| formula | system | theory | remark | isotropic O-17 hyperfine coupling of the atom with the most spin (charge state -1) [MHz] |
|---|---|---|---|---|
| interstitial-type O defect near the interface of an orthorhombic Hf<sub>0.5</sub>Zr<sub>0.5</sub>O<sub>2</sub>(100) layer on non-crystalline SiO<sub>2</sub> | 0.1 Å into the orthorhombic Hf0.5Zr0.5O2 from interface 1, bonded to 2 Hf + 1 Zr at charge +1, bonded to 1 Hf + 1 Si + 1 Zr at charge -2 | HSE | one site in one model; the defect moves or rebonds away from this site; this method missed its lab check | -43.3 |